Simulation summary

With r2SCAN on r2SCAN+rVV10 geometries, we obtain for a surface Cu atom (bonded to 9 Cu, and to Bi of the adsorbate; level with the adsorbate-free surface's top heavy atom; one of 3 alike) beside reacted BiCl3 (split into Bi (on Cu) and 3 × Cl (on Cu)) on bare Cu(111) (coverage 1.14 per nm²) (remark: other products may be lower) a ground-state Bader charge of Cu of -0.09 e and a Cu Bader charge (core-hole state, incl. hole charge) of 0.42 e.